DFT results

Task: estimate the GGA-PBEsol result for ScAgIn₂ (P4/mmm, tetragonal) (P4/mmm ordering, 33% unlike pairs).
Answer: volume 20.4 Å³/atom

Q: What does r²SCAN give for Ta₂Fe₃Al (P4/mmm, tetragonal)?
A: The formation energy is -0.12 eV/atom.

Task: estimate the r²SCAN result for an isolated sheet of InSe.
Answer: lattice constant a 4.036 Å, mean distance to the nearest neighbour 2.651 Å, height between the outermost atoms 5.329 Å, shortest distance from In to its first shell of neighbours 2.651 Å and longest distance from In to its first shell of neighbours 2.797 Å

Q: What does HSE06+D3 give for Hf₃PtSe₈ (P1, triclinic) (biaxially strained by -1% in the (001) plane)?
A: The calculated band gap is 1.02 eV.

Q: What does r²SCAN give for NaZnBi (P4/nmm, tetragonal)?
A: The volume is 25.7 Å³/atom.

Task: estimate the HSE06 result for GaSnBi2 (Fm-3m).
Answer: bulk modulus 49 GPa

Task: estimate the r²SCAN result for Au₂In₄Bi (I4mm, tetragonal).
Answer: density of states within about 0.2 eV of the Fermi level 0.386 states/eV per atom

Task: estimate the r²SCAN+D3(BJ) result for beta-O (R-3m) (at 0.5 GPa) (remark: doubtful: the pseudopotential, basis or grid may have caused an error).
Answer: volume 15.9 Å³/atom

Task: estimate the rev-vdW-DF2 result for W₂TiMoS₈ (P3m1, trigonal) (biaxially strained by +1.6% in the (0001) plane).
Answer: volume 18.7 Å³/atom

Task: estimate the BEEF-vdW result for Sc₄CdCu₂Zn (R3̄m, rhombohedral) (biaxially strained by -0.75% in the (0001) plane).
Answer: density of states within about 0.2 eV of the Fermi level 0.955 states/eV per atom

Task: estimate the GGA-PBEsol result for CsRbZnH4 (Cmcm).
Answer: volume 16.7 Å³/atom

Q: What does optB88-vdW give for SrRuAs (P4/nmm, tetragonal)?
A: The density of states within about 0.2 eV of the Fermi level is 0.679 states/eV per atom.